First-principles data

| Compound | Space group | Case | Functional | Remark | Result |
|---|---|---|---|---|---|
| Y3Cu4Sn4 | Immm | r2SCAN structure, axes a < b < c | HSE | - | ballistic conductance per area (across the (001) plane) 0.173 ×10¹⁵ S/m²; ballistic conductance per area (across the (100) plane) 0.264 ×10¹⁵ S/m²; ballistic conductance per area (across the (010) plane) 0.192 ×10¹⁵ S/m²; ballistic conductance per area (across the (110) plane) 0.262 ×10¹⁵ S/m²; ballistic conductance per area (across the (101) plane) 0.262 ×10¹⁵ S/m²; ballistic conductance per area (across the (011) plane) 0.198 ×10¹⁵ S/m² |
| (001) face of silicon (2×1 structure, rest of the surface covered with H) | - | band of the twist of GeH2 bonded to two Si (mixed with the wag of GeH2 bonded to two Si; one mode per cell) at the reacting site before the step Cl* + H* → HCl(g) (with one atom from each of two neighbouring top atoms that aren't dimerised (GeH-Cl and GeH-H); each site atom also has an outer H), 2.4 nm² supercell | rev-vdW-DF2 | not checked against measurements | infrared intensity (per cell, field normal to the surface) 0.0 km/mol |
| the reaction Zn(Me-amd)(C2H5)* → Zn(Me-amd)* + C2H5* on Ru(0001) | - | Me-amd: N,N'-dimethylacetamidinate | harmonic transition-state theory on r2SCAN+rVV10//rev-vdW-DF2 | the same calculation in rev-vdW-DF2 missed its lab check on barriers; no saddle, as the path falls straight to the products; a reactant or product has no intact minimum | log10 of the backward rate constant in s⁻¹ (300 °C, per site at unit coverages) 7.7 |
| Si diffusion in bulk fcc Cu | - | - | r²SCAN | this method missed its lab check | migration barrier of the pair of substitutional Si and a vacancy on Cu sites 0.77 eV |